DFT results

| Crystal | System | Theory | Remark | Apparent activation barrier, referenced to the gas-phase reactant [eV] |
|---|---|---|---|---|
| (CH₃)₃CNH₂* → CH₃C(CH₂)(CH₃)NH₂* + H* step on the (0001) facet of Ru precovered with 1.3 COD per nm² | 1.59 nm² cell, cod: 1,5-cyclooctadiene | rev-vdW-DF2 | this method missed its lab check on clean surfaces' barriers; any barrier to entering the layer is left out | -0.53 |
| decomposition of surface-bound RhCl(PF₃)₂ to surface-bound Rh(PF₃)₂ and Cl on Rh(111) with 6.4 coadsorbed CH₃ per nm² | slab area 1.57 × 10⁻¹⁴ cm² per cell | RPBE//rev-vdW-DF2 | the saddle has no imaginary mode on a rigid slab; any barrier to entering the layer is left out | -0.26 |
| the reaction NH3* → NH2* + H* on Mo(321) precovered with 10.8 F per nm² | 1.11 nm² cell | optB88-vdW//rev-vdW-DF2 | the same calculation in rev-vdW-DF2 missed its lab check on clean surfaces' barriers; any barrier to entering the layer is left out | 0.26 |
| reaction Ir(CH2CHCHCH2)(Cp)* → Ir(CH2CHCHCH2)* + (Cp)* on Ir(111) precovered with 5.6 CO per nm² | slab area 1.61 × 10⁻¹⁴ cm² per cell | rev-vdW-DF2 | this method missed its lab check on clean surfaces' barriers; any barrier to entering the layer is left out; the saddle is mainly another motion than the bond's breaking | -0.11 |